DFT results

1. Ca₂Ag₃Au₅P₄ (Pm): DFT (PBEsol) (remark: doubtful: the cell and its end members may not have kept one structure) ΔH_mix relative to CaAg₄P₂ (P42/mnm) and CaAu₄P₂ (P42/mnm) -17.09 meV/atom